r2SCAN+rVV10 predicts that C7H3N3O4 (space group Pbcn) has a m$_{h}$* along b of 0.58 m₀ and a hole effective mass along c of 1.0 m₀.

DFT-r2SCAN predicts that orthorhombic Ag$_{3}$Ca$_{7}$N$_{2}$ (space group Cmmm, No. 65) (remark: metallic, and in good metals electrons carry most of the heat) has a ratio of bulk modulus to shear modulus of 2.09, a longitudinal wave speed c$_{L}$ of 4.51 km s⁻¹, a transverse sound velocity of 2.44 km s⁻¹, a mean acoustic wave velocity of 2.72 km s⁻¹, a characteristic Debye temperature Θ of 283 K and an amorphous limit of the lattice thermal conductivity of 0.64 W m⁻¹ K⁻¹.

DFT-r2SCAN gives tetragonal Pt$_{2}$Pd$_{4}$Mg$_{2}$B (space group I4/mmm, No. 139) an ε″ (interband, 3 eV) of 10 and an ε″ (interband, 5 eV) of 5.6.

r2SCAN+rVV10 predicts that triclinic GaPTeS$_{3}$ (space group P1, No. 1) has a hole mass 14° off [1$\bar{1}$1] of 0.47 m₀, a hole mass 8° off [1$\bar{1}$$\bar{1}$] of 1.1 m₀ and a hole mass 8° off [111] of 1.8 m₀.

r2SCAN+rVV10 predicts that triclinic VLaKS$_{4}$ (space group P$\bar{1}$, No. 2) has a site-resolved magnetic moment (V) of 0.83 Bohr magnetons.

r2SCAN+U gives quadruple perovskite YCu3Fe4O12 (space group Im-3) an elastic constant C$_{11}$ of 344 GPa, an elastic constant C$_{12}$ of 145 GPa and an elastic constant C$_{44}$ of 104 GPa.

r2SCAN+rVV10 predicts that monoclinic C$_{5}$H$_{9}$Cl$_{5}$MoNO$_{2}$ (space group P2$_{1}$, No. 4) has a heat of formation of -0.61 eV/atom.

DFT-r2SCAN predicts that orthorhombic IrNi$_{14}$Ge (space group Amm2, No. 38) has a plasma frequency ω$_{p}$ of 3.78 eV, a root-mean-square Fermi velocity of 2.36 ×10⁵ m/s, a ρ$_{0λ}$ product of 10.5 ×10⁻¹⁶ Ω m², a ħω_p,min of 3.49 eV, an ω$_{p}$,max of 4.18 eV and a product of bulk resistivity and mean free path (ρ$_{0λ}$) along the optimal axis of 9.09 ×10⁻¹⁶ Ω m².

DFT-r2SCAN predicts that hexagonal In$_{2}$Pd$_{3}$Sr (space group P6$_{3}$/mmc, No. 194) has a CIE 1976 lightness of 76, an a* of 3, a CIE 1976 b* coordinate of 4 and a chroma (C*$_{ab}$) of 5.

r2SCAN+SOC predicts that cubic Sn$_{3}$MnBa$_{4}$O$_{12}$ (space group Im$\bar{3}$m, No. 229) has an orbital contribution to the Mn magnetic moment with spins oriented along the a axis of -0.021 Bohr magnetons.

DFT-r2SCAN gives tetragonal Mn$_{5}$V$_{4}$Si (space group P4/mmm, No. 123) a vanadium 3d occupation number per atom of 3.9, a mean energy of the filled vanadium 3d states measured from the Fermi level of -2.02 eV, a manganese 3d occupation number per atom of 5.8, a mean energy of the filled manganese 3d states measured from the Fermi level of -2.60 eV, a silicon 3p occupation number per atom of 3.1 and a mean energy of the filled silicon 3p states measured from the Fermi level of -4.63 eV.

DFT-r2SCAN predicts that C7NClF4 (space group Pca21) has an E$_{g}$ (r2SCAN, no SOC) of 3.63 eV.